Relaxed structures from a DFT study of RuCp2 adsorbed on Ru(0001) precovered with 7.5 CO per nm²

They can include metastable forms and reference structures, such as a clean host or a free molecule. Learned potentials proposed many of the starting structures, and made any amorphous part.

A slab (C22H10O12Ru101), relaxed in rev-vdW-DF2 with the first 50 atoms held:
145
Lattice="13.5531 0 0 -6.7765 11.7373 0 0 0 27.5" pbc="T T F"
Ru 0 1.565 6
Ru 2.711 1.565 6
Ru 5.421 1.565 6
Ru 8.132 1.565 6
Ru 10.842 1.565 6
Ru -1.355 3.912 6
Ru 1.355 3.912 6
Ru 4.066 3.912 6
Ru 6.777 3.912 6
Ru 9.487 3.912 6
Ru -2.711 6.26 6
Ru 0 6.26 6
Ru 2.711 6.26 6
Ru 5.421 6.26 6
Ru 8.132 6.26 6
Ru -4.066 8.607 6
Ru -1.355 8.607 6
Ru 1.355 8.607 6
Ru 4.066 8.607 6
Ru 6.776 8.607 6
Ru -5.421 10.955 6
Ru -2.711 10.955 6
Ru 0 10.955 6
Ru 2.711 10.955 6
Ru 5.421 10.955 6
Ru 1.355 0.782 8.138
Ru 4.066 0.782 8.138
Ru 6.777 0.782 8.138
Ru 9.487 0.782 8.138
Ru 12.198 0.782 8.138
Ru 0 3.13 8.138
Ru 2.711 3.13 8.138
Ru 5.421 3.13 8.138
Ru 8.132 3.13 8.138
Ru 10.843 3.13 8.138
Ru -1.355 5.477 8.138
Ru 1.355 5.477 8.138
Ru 4.066 5.477 8.138
Ru 6.777 5.477 8.138
Ru 9.487 5.477 8.138
Ru -2.711 7.825 8.138
Ru 0 7.825 8.138
Ru 2.711 7.825 8.138
Ru 5.421 7.825 8.138
Ru 8.132 7.825 8.138
Ru -4.066 10.172 8.138
Ru -1.355 10.172 8.138
Ru 1.355 10.172 8.138
Ru 4.066 10.172 8.138
Ru 6.777 10.172 8.138
Ru 1.379 3.908 10.236
Ru 9.494 3.914 10.223
Ru 0.004 6.242 10.248
Ru -2.723 6.271 10.249
Ru -5.426 10.949 10.245
Ru -2.716 10.953 10.238
Ru -0.002 1.563 10.265
Ru 2.708 1.571 10.251
Ru 5.436 1.567 10.265
Ru 8.134 1.558 10.266
Ru 10.833 1.573 10.292
Ru -1.358 3.902 10.264
Ru 4.062 3.896 10.261
Ru 6.771 3.924 10.264
Ru 2.712 6.269 10.263
Ru 5.438 6.264 10.252
Ru 8.126 6.253 10.292
Ru -4.059 8.604 10.264
Ru -1.358 8.618 10.253
Ru 1.358 8.601 10.289
Ru 4.054 8.604 10.262
Ru 6.78 8.617 10.252
Ru -0.013 10.946 10.276
Ru 5.425 10.942 10.267
Ru 2.726 10.956 10.273
Ru 6.767 0.783 12.313
Ru 9.479 0.769 12.347
Ru 12.214 0.787 12.346
Ru 5.419 3.128 12.313
Ru 1.362 10.183 12.338
Ru 6.782 10.177 12.32
Ru 1.352 0.761 12.405
Ru 4.108 0.791 12.439
Ru -0.016 3.111 12.442
Ru 2.739 3.118 12.37
Ru 8.128 3.131 12.428
Ru 10.855 3.134 12.375
Ru -1.417 5.481 12.401
Ru 1.37 5.493 12.434
Ru 4.115 5.452 12.422
Ru 6.775 5.469 12.379
Ru 9.508 5.464 12.378
Ru -2.692 7.82 12.376
Ru 0.023 7.79 12.428
Ru 2.713 7.789 12.353
Ru 8.146 7.824 12.385
Ru 5.441 7.852 12.416
Ru -4.086 10.132 12.414
Ru -1.364 10.181 12.368
Ru 4.068 10.186 12.376
C 1.287 3.961 13.847
C 8.247 6.3 13.8
C -1.247 8.636 13.802
C -1.328 2.446 13.869
C 1.251 6.982 13.912
C 5.733 8.245 14.239
C 1.249 0.703 14.298
C 4.471 0.787 14.29
C 8.014 3.139 14.305
C 4.283 5.405 14.309
C -1.686 5.506 14.288
C -4.276 9.704 14.257
C 1.541 11.659 14.579
C 9.687 0.446 14.653
H 7.405 0.511 14.704
C 1.606 10.197 14.652
C 3.82 11.035 14.748
C 3.016 9.822 14.754
H 9.97 1.466 14.896
H 0.774 9.544 14.904
O 12.076 2.312 15.046
O 1.502 3.839 15.012
O 8.164 6.248 14.99
O -1.358 8.747 14.991
H 3.363 8.818 14.972
H 4.88 11.102 14.986
O 1.426 7.087 15.086
O 4.705 0.773 15.429
O -1.812 5.516 15.435
O 5.873 8.484 15.37
O -4.381 9.491 15.39
O 1.171 0.672 15.451
O 7.945 3.1 15.464
O 4.375 5.39 15.462
Ru 2.456 11.062 16.487
H 7.062 0.436 18.087
H 9.476 1.664 18.206
H 0.702 9.494 18.203
C 1.249 11.68 18.189
C 9.303 0.592 18.256
C 1.469 10.264 18.255
H 3.37 9.069 18.407
C 2.88 10.039 18.357
C 3.535 11.317 18.359
H 4.607 11.488 18.412

A slab (C22H10O12Ru101), relaxed in rev-vdW-DF2 with the first 50 atoms held:
145
Lattice="13.5531 0 0 -6.7765 11.7373 0 0 0 27.5" pbc="T T F"
Ru 0 1.565 6
Ru 2.711 1.565 6
Ru 5.421 1.565 6
Ru 8.132 1.565 6
Ru 10.842 1.565 6
Ru -1.355 3.912 6
Ru 1.355 3.912 6
Ru 4.066 3.912 6
Ru 6.777 3.912 6
Ru 9.487 3.912 6
Ru -2.711 6.26 6
Ru 0 6.26 6
Ru 2.711 6.26 6
Ru 5.421 6.26 6
Ru 8.132 6.26 6
Ru -4.066 8.607 6
Ru -1.355 8.607 6
Ru 1.355 8.607 6
Ru 4.066 8.607 6
Ru 6.776 8.607 6
Ru -5.421 10.955 6
Ru -2.711 10.955 6
Ru 0 10.955 6
Ru 2.711 10.955 6
Ru 5.421 10.955 6
Ru 1.355 0.782 8.138
Ru 4.066 0.782 8.138
Ru 6.777 0.782 8.138
Ru 9.487 0.782 8.138
Ru 12.198 0.782 8.138
Ru 0 3.13 8.138
Ru 2.711 3.13 8.138
Ru 5.421 3.13 8.138
Ru 8.132 3.13 8.138
Ru 10.843 3.13 8.138
Ru -1.355 5.477 8.138
Ru 1.355 5.477 8.138
Ru 4.066 5.477 8.138
Ru 6.777 5.477 8.138
Ru 9.487 5.477 8.138
Ru -2.711 7.825 8.138
Ru 0 7.825 8.138
Ru 2.711 7.825 8.138
Ru 5.421 7.825 8.138
Ru 8.132 7.825 8.138
Ru -4.066 10.172 8.138
Ru -1.355 10.172 8.138
Ru 1.355 10.172 8.138
Ru 4.066 10.172 8.138
Ru 6.777 10.172 8.138
Ru 8.144 1.573 10.231
Ru 10.842 1.556 10.239
Ru -2.703 6.259 10.22
Ru 2.711 6.26 10.249
Ru -4.065 8.608 10.235
Ru -1.371 8.617 10.232
Ru 1.36 8.619 10.245
Ru 4.069 8.609 10.24
Ru -0.002 1.555 10.252
Ru 2.697 1.563 10.266
Ru 5.422 1.569 10.27
Ru -1.354 3.929 10.265
Ru 1.362 3.912 10.299
Ru 4.066 3.928 10.269
Ru 6.771 3.894 10.285
Ru 9.481 3.926 10.262
Ru 0.005 6.251 10.261
Ru 5.411 6.271 10.261
Ru 8.134 6.262 10.278
Ru 6.772 8.602 10.296
Ru 0 10.945 10.292
Ru -5.432 10.952 10.252
Ru -2.691 10.958 10.259
Ru 2.686 10.96 10.262
Ru 5.435 10.96 10.268
Ru 4.047 0.775 12.314
Ru 2.734 3.122 12.348
Ru 5.394 3.134 12.348
Ru 6.79 5.481 12.341
Ru 1.386 10.16 12.328
Ru 1.361 0.769 12.364
Ru 9.512 0.789 12.358
Ru 12.198 0.8 12.382
Ru 10.843 3.134 12.397
Ru -0.012 3.156 12.434
Ru 8.144 3.157 12.432
Ru -1.334 5.484 12.373
Ru 1.333 5.505 12.353
Ru 4.079 5.464 12.379
Ru 9.464 5.482 12.38
Ru -2.736 7.799 12.409
Ru 2.742 7.84 12.422
Ru 5.423 7.827 12.377
Ru 8.142 7.844 12.377
Ru 0 7.862 12.398
Ru -4.072 10.209 12.429
Ru -1.356 10.195 12.382
Ru 4.065 10.235 12.423
Ru 6.782 10.173 12.382
Ru 6.778 0.76 12.459
C 0.046 1.559 13.806
C 6.764 8.459 13.808
C 8.038 1.612 13.855
C -0.002 4.637 13.864
C 8.175 4.692 13.861
C -0.805 11.449 13.969
C 10.857 3.13 14.303
C -3.029 7.517 14.262
C 3.128 7.878 14.263
C 0.016 8.052 14.286
C -4.103 10.517 14.295
C 4.172 10.741 14.254
C 4.099 2.521 14.62
C 2.874 3.318 14.668
C 5.247 3.431 14.668
C 3.267 4.726 14.737
C 4.723 4.804 14.734
H 4.146 1.439 14.759
H 1.887 2.932 14.916
H 6.265 3.143 14.919
O 0.104 1.454 14.999
O 8.23 1.553 15.032
O 0.063 4.813 15.042
O 8.056 4.843 15.039
H 2.579 5.537 14.953
H 5.318 5.687 14.962
O 6.766 8.55 14.999
O -0.934 11.354 15.143
O -3.186 7.382 15.402
O 3.335 7.861 15.408
O 0.038 8.148 15.438
O -4.107 10.718 15.436
O 4.229 10.994 15.383
O 10.876 3.137 15.455
Ru 4.049 3.657 16.499
H 3.592 1.293 18.144
C 3.808 2.356 18.227
H 6.058 2.417 18.201
C 5.112 2.95 18.261
H 1.759 3.29 18.263
C 2.839 3.412 18.292
C 4.951 4.372 18.343
C 3.544 4.656 18.364
H 5.754 5.105 18.371
H 3.092 5.644 18.402

A slab (C22H10O12Ru101), relaxed in rev-vdW-DF2 with the first 50 atoms held:
145
Lattice="13.5531 0 0 -6.7765 11.7373 0 0 0 27.5" pbc="T T F"
Ru 0 1.565 6
Ru 2.711 1.565 6
Ru 5.421 1.565 6
Ru 8.132 1.565 6
Ru 10.842 1.565 6
Ru -1.355 3.912 6
Ru 1.355 3.912 6
Ru 4.066 3.912 6
Ru 6.777 3.912 6
Ru 9.487 3.912 6
Ru -2.711 6.26 6
Ru 0 6.26 6
Ru 2.711 6.26 6
Ru 5.421 6.26 6
Ru 8.132 6.26 6
Ru -4.066 8.607 6
Ru -1.355 8.607 6
Ru 1.355 8.607 6
Ru 4.066 8.607 6
Ru 6.776 8.607 6
Ru -5.421 10.955 6
Ru -2.711 10.955 6
Ru 0 10.955 6
Ru 2.711 10.955 6
Ru 5.421 10.955 6
Ru 1.355 0.782 8.138
Ru 4.066 0.782 8.138
Ru 6.777 0.782 8.138
Ru 9.487 0.782 8.138
Ru 12.198 0.782 8.138
Ru 0 3.13 8.138
Ru 2.711 3.13 8.138
Ru 5.421 3.13 8.138
Ru 8.132 3.13 8.138
Ru 10.843 3.13 8.138
Ru -1.355 5.477 8.138
Ru 1.355 5.477 8.138
Ru 4.066 5.477 8.138
Ru 6.777 5.477 8.138
Ru 9.487 5.477 8.138
Ru -2.711 7.825 8.138
Ru 0 7.825 8.138
Ru 2.711 7.825 8.138
Ru 5.421 7.825 8.138
Ru 8.132 7.825 8.138
Ru -4.066 10.172 8.138
Ru -1.355 10.172 8.138
Ru 1.355 10.172 8.138
Ru 4.066 10.172 8.138
Ru 6.777 10.172 8.138
Ru 1.348 3.926 10.239
Ru 4.068 3.911 10.248
Ru 9.505 3.921 10.227
Ru -1.36 8.598 10.225
Ru 6.788 8.62 10.222
Ru -2.708 10.966 10.246
Ru 2.717 1.546 10.252
Ru 0.005 1.565 10.283
Ru 5.44 1.559 10.264
Ru 8.123 1.561 10.264
Ru 10.829 1.574 10.268
Ru -1.352 3.902 10.269
Ru 6.775 3.918 10.258
Ru 8.128 6.248 10.265
Ru -2.706 6.277 10.274
Ru 0.01 6.261 10.251
Ru 2.71 6.272 10.272
Ru 5.429 6.253 10.253
Ru -4.053 8.606 10.287
Ru 1.356 8.612 10.267
Ru 4.059 8.598 10.261
Ru 5.431 10.948 10.258
Ru -5.421 10.959 10.304
Ru 0.005 10.95 10.264
Ru 2.716 10.959 10.269
Ru 12.165 0.78 12.341
Ru 10.826 3.135 12.305
Ru 1.361 10.177 12.333
Ru 4.063 0.782 12.38
Ru 6.772 0.787 12.363
Ru 9.491 0.784 12.372
Ru 0.014 3.13 12.385
Ru 2.686 3.107 12.382
Ru 5.422 3.157 12.446
Ru 8.19 3.165 12.421
Ru -1.334 5.414 12.43
Ru 1.35 5.454 12.386
Ru 4.094 5.457 12.437
Ru 6.771 5.476 12.354
Ru 9.481 5.491 12.368
Ru -2.727 7.827 12.375
Ru -0.012 7.802 12.401
Ru 2.718 7.809 12.366
Ru 5.481 7.847 12.413
Ru 8.141 7.791 12.374
Ru 6.781 10.134 12.355
Ru -4.059 10.203 12.39
Ru -1.401 10.165 12.407
Ru 4.068 10.174 12.361
Ru 1.353 0.783 12.494
C -0.132 1.629 13.809
C 5.459 1.646 13.815
C 2.795 6.223 13.813
C -4.081 7.109 13.844
C -5.384 10.884 13.832
C 5.341 4.628 13.932
C -1.503 4.887 14.245
C 2.607 3.038 14.289
C 8.424 3.354 14.283
C -0.116 7.632 14.279
C 5.721 7.942 14.281
C -1.801 10.153 14.259
C 3.03 9.788 14.595
C 1.705 10.426 14.62
C 4.05 10.849 14.645
C 8.685 0.14 14.661
C 10.124 0.405 14.681
H 3.202 8.733 14.801
H 7.902 0.859 14.889
H 10.595 1.349 14.946
H 0.777 9.929 14.892
H 5.099 10.716 14.906
O 5.5 1.452 14.996
O -0.324 1.587 14.992
O 2.658 6.346 14.996
O -4.053 7.072 15.032
O -5.512 10.733 15.01
O 5.519 4.744 15.096
O 2.578 3.013 15.441
O 8.562 3.411 15.434
O -1.614 4.601 15.364
O -0.144 7.571 15.436
O 5.808 8.021 15.435
O -1.986 10.153 15.404
Ru 2.797 10.935 16.462
H 2.959 8.548 18.117
C 2.892 9.631 18.193
H 0.672 10.003 18.22
H 5.051 10.274 18.176
C 3.999 10.545 18.228
C 8.817 0.05 18.315
C 10.25 0.138 18.302
H 10.835 1.054 18.325
C 1.684 10.401 18.251
H 8.125 0.887 18.35

A slab (C22H10O12Ru101), relaxed in rev-vdW-DF2 with the first 50 atoms held:
145
Lattice="13.5531 0 0 -6.7765 11.7373 0 0 0 27.5" pbc="T T F"
Ru 0 1.565 6
Ru 2.711 1.565 6
Ru 5.421 1.565 6
Ru 8.132 1.565 6
Ru 10.842 1.565 6
Ru -1.355 3.912 6
Ru 1.355 3.912 6
Ru 4.066 3.912 6
Ru 6.777 3.912 6
Ru 9.487 3.912 6
Ru -2.711 6.26 6
Ru 0 6.26 6
Ru 2.711 6.26 6
Ru 5.421 6.26 6
Ru 8.132 6.26 6
Ru -4.066 8.607 6
Ru -1.355 8.607 6
Ru 1.355 8.607 6
Ru 4.066 8.607 6
Ru 6.776 8.607 6
Ru -5.421 10.955 6
Ru -2.711 10.955 6
Ru 0 10.955 6
Ru 2.711 10.955 6
Ru 5.421 10.955 6
Ru 1.355 0.782 8.138
Ru 4.066 0.782 8.138
Ru 6.777 0.782 8.138
Ru 9.487 0.782 8.138
Ru 12.198 0.782 8.138
Ru 0 3.13 8.138
Ru 2.711 3.13 8.138
Ru 5.421 3.13 8.138
Ru 8.132 3.13 8.138
Ru 10.843 3.13 8.138
Ru -1.355 5.477 8.138
Ru 1.355 5.477 8.138
Ru 4.066 5.477 8.138
Ru 6.777 5.477 8.138
Ru 9.487 5.477 8.138
Ru -2.711 7.825 8.138
Ru 0 7.825 8.138
Ru 2.711 7.825 8.138
Ru 5.421 7.825 8.138
Ru 8.132 7.825 8.138
Ru -4.066 10.172 8.138
Ru -1.355 10.172 8.138
Ru 1.355 10.172 8.138
Ru 4.066 10.172 8.138
Ru 6.777 10.172 8.138
Ru 2.706 1.577 10.249
Ru 1.382 3.914 10.246
Ru 4.061 3.898 10.246
Ru 9.502 3.909 10.236
Ru -2.718 6.271 10.245
Ru 5.445 6.256 10.248
Ru 6.783 8.615 10.24
Ru -2.708 10.951 10.245
Ru 0.005 1.562 10.286
Ru 5.441 1.556 10.253
Ru 8.125 1.557 10.266
Ru 10.838 1.571 10.282
Ru -1.36 3.898 10.255
Ru 6.782 3.926 10.253
Ru 0.009 6.238 10.253
Ru 2.71 6.267 10.266
Ru 8.127 6.253 10.301
Ru -4.058 8.604 10.257
Ru -1.361 8.62 10.252
Ru 1.358 8.601 10.287
Ru 4.055 8.605 10.262
Ru -0.01 10.947 10.283
Ru 5.418 10.936 10.264
Ru -5.428 10.957 10.253
Ru 2.729 10.957 10.274
Ru 1.371 0.748 12.311
Ru 6.773 0.775 12.319
Ru 2.708 7.79 12.347
Ru 1.361 10.183 12.338
Ru 6.79 10.202 12.317
Ru 4.076 0.758 12.431
Ru 9.483 0.765 12.35
Ru 12.252 0.783 12.354
Ru 0 3.11 12.445
Ru 2.739 3.109 12.373
Ru 5.435 3.121 12.416
Ru 8.179 3.135 12.417
Ru 10.879 3.121 12.372
Ru -1.413 5.469 12.396
Ru 1.373 5.486 12.444
Ru 4.099 5.483 12.401
Ru 6.787 5.48 12.383
Ru 9.511 5.483 12.386
Ru -2.699 7.82 12.372
Ru 0.016 7.79 12.429
Ru 8.149 7.825 12.378
Ru 5.45 7.854 12.411
Ru -4.102 10.153 12.424
Ru -1.357 10.175 12.37
Ru 4.068 10.185 12.372
C 1.32 3.884 13.848
C 8.244 6.315 13.81
C -1.287 8.626 13.798
C -1.228 2.338 13.878
C 1.158 6.987 13.932
C 5.758 8.284 14.223
C 4.153 0.483 14.298
C 5.551 3.108 14.302
C 8.558 3.242 14.26
C -1.695 5.448 14.281
C 4.101 5.703 14.285
C -4.481 9.818 14.254
C 1.593 11.665 14.611
C 9.764 0.376 14.654
H 7.491 0.568 14.741
C 2.97 9.748 14.718
C 1.579 10.201 14.656
C 3.839 10.919 14.709
H 10.112 1.368 14.922
H 3.272 8.725 14.922
H 0.716 9.588 14.908
O 1.543 3.792 15.015
O 8.15 6.282 14.999
O -1.414 8.734 14.986
H 4.898 10.931 14.954
O 12.167 2.225 15.056
O 1.316 7.071 15.107
O 4.233 0.325 15.445
O 8.761 3.271 15.404
O -1.831 5.431 15.428
O 4.087 5.84 15.433
O 5.89 8.53 15.353
O -4.679 9.655 15.385
O 5.628 3.086 15.458
Ru 2.517 10.981 16.485
H 9.118 1.581 18.214
H 1.159 9.092 18.235
C 1.261 11.343 18.225
H 0.216 11.636 18.155
C 9.161 0.495 18.263
C 1.759 9.997 18.272
C 3.188 10.058 18.336
C 3.577 11.44 18.329
H 11.372 0.083 18.356
H 3.862 9.205 18.358

A slab (C22H10O12Ru101, net moment 0.4 μB), relaxed in rev-vdW-DF2 with the first 50 atoms held:
145
Lattice="13.5531 0 0 -6.7765 11.7373 0 0 0 27.5" pbc="T T F"
Ru 0 1.565 6
Ru 2.711 1.565 6
Ru 5.421 1.565 6
Ru 8.132 1.565 6
Ru 10.842 1.565 6
Ru -1.355 3.912 6
Ru 1.355 3.912 6
Ru 4.066 3.912 6
Ru 6.777 3.912 6
Ru 9.487 3.912 6
Ru -2.711 6.26 6
Ru 0 6.26 6
Ru 2.711 6.26 6
Ru 5.421 6.26 6
Ru 8.132 6.26 6
Ru -4.066 8.607 6
Ru -1.355 8.607 6
Ru 1.355 8.607 6
Ru 4.066 8.607 6
Ru 6.776 8.607 6
Ru -5.421 10.955 6
Ru -2.711 10.955 6
Ru 0 10.955 6
Ru 2.711 10.955 6
Ru 5.421 10.955 6
Ru 1.355 0.782 8.138
Ru 4.066 0.782 8.138
Ru 6.777 0.782 8.138
Ru 9.487 0.782 8.138
Ru 12.198 0.782 8.138
Ru 0 3.13 8.138
Ru 2.711 3.13 8.138
Ru 5.421 3.13 8.138
Ru 8.132 3.13 8.138
Ru 10.843 3.13 8.138
Ru -1.355 5.477 8.138
Ru 1.355 5.477 8.138
Ru 4.066 5.477 8.138
Ru 6.777 5.477 8.138
Ru 9.487 5.477 8.138
Ru -2.711 7.825 8.138
Ru 0 7.825 8.138
Ru 2.711 7.825 8.138
Ru 5.421 7.825 8.138
Ru 8.132 7.825 8.138
Ru -4.066 10.172 8.138
Ru -1.355 10.172 8.138
Ru 1.355 10.172 8.138
Ru 4.066 10.172 8.138
Ru 6.777 10.172 8.138
Ru 1.377 8.605 10.25
Ru 0.01 1.554 10.272
Ru 2.7 1.566 10.252
Ru 5.438 1.573 10.262
Ru 8.144 1.559 10.268
Ru 10.843 1.578 10.274
Ru -1.369 3.907 10.262
Ru 1.386 3.924 10.262
Ru 4.071 3.894 10.262
Ru 6.767 3.931 10.256
Ru 9.497 3.903 10.252
Ru 0.007 6.244 10.266
Ru -2.693 6.262 10.259
Ru 2.702 6.272 10.27
Ru 5.443 6.263 10.271
Ru 8.12 6.253 10.259
Ru -4.066 8.59 10.255
Ru -1.353 8.624 10.257
Ru 4.065 8.582 10.256
Ru 6.79 8.608 10.267
Ru -0.01 10.949 10.272
Ru 5.426 10.949 10.26
Ru -5.414 10.966 10.265
Ru -2.693 10.956 10.258
Ru 2.715 10.968 10.251
Ru 6.783 0.781 12.317
Ru 2.72 3.125 12.317
Ru 5.425 3.145 12.316
Ru -1.35 5.469 12.312
Ru 1.365 5.474 12.317
Ru 6.782 5.458 12.327
Ru -2.701 7.817 12.308
Ru 2.727 7.82 12.326
Ru -1.35 10.162 12.328
Ru 1.373 0.782 12.367
Ru 4.095 0.805 12.447
Ru 9.491 0.775 12.383
Ru 12.242 0.763 12.449
Ru 8.108 3.12 12.423
Ru 10.855 3.144 12.385
Ru 0.042 3.168 12.433
Ru 4.072 5.481 12.444
Ru 9.517 5.488 12.44
Ru 0 7.802 12.438
Ru 5.408 7.806 12.378
Ru 8.167 7.8 12.382
Ru 4.041 10.136 12.399
Ru -4.009 10.15 12.418
Ru 1.341 10.196 12.433
Ru 6.791 10.188 12.444
C 10.926 1.545 13.812
C 6.82 8.631 13.797
C 6.706 11.707 13.933
C 7.845 2.663 14.241
C 4.273 1.104 14.304
C 0.142 3.364 14.318
C 3.813 5.619 14.314
C 9.778 5.663 14.299
C -0.055 7.527 14.31
C -3.847 9.989 14.303
C 3.955 9.977 14.296
C 0.946 10.566 14.251
O 10.768 1.65 14.993
O 6.802 8.447 14.978
O 0.129 0.058 15.096
O 4.386 1.275 15.447
O 7.7 2.358 15.352
O 9.953 5.778 15.442
O 3.926 9.898 15.447
O 0.722 10.765 15.372
O 0.186 3.472 15.468
H 7.14 5.138 15.474
O 3.623 5.718 15.453
O -0.093 7.363 15.456
O -3.758 9.891 15.451
C 6.73 5.24 16.478
H 5.539 3.344 16.742
H 10.015 3.323 16.818
C 5.885 4.293 17.144
H 7.542 7.228 17.138
C 6.947 6.347 17.36
C 9.641 3.489 17.824
H 8.396 1.655 18.188
Ru 7.748 4.516 18.275
C 5.579 4.818 18.442
H -3.034 5.483 18.375
C 8.787 2.601 18.554
C 6.237 6.085 18.575
C 9.91 4.627 18.652
H 4.958 4.338 19.193
H 6.203 6.734 19.445
C 8.529 3.188 19.836
C 9.224 4.441 19.897
H 7.913 2.76 20.623
H 9.227 5.13 20.737
